First-principles data

| Formula | System | Functional | Remark | Lowest-energy charge state with the Fermi level at the Al0.25Ga0.75N valence band edge [e] | Stable charge state at the CBM of Al0.25Ga0.75N [e] |
|---|---|---|---|---|---|
| N vacancy with 2 H atoms added near the interface between Si3N4 and the polar faces of Al0.25Ga0.75N | depth 1.4 Å in Al0.25Ga0.75N from interface 1 between metal-polar (0001) Al0.25Ga0.75N and Si3N4 | HISS | one site in one model; shallow levels aren't counted; the passivant doesn't stay bonded at the defect; its depth differs with its charge | 3 | -1 |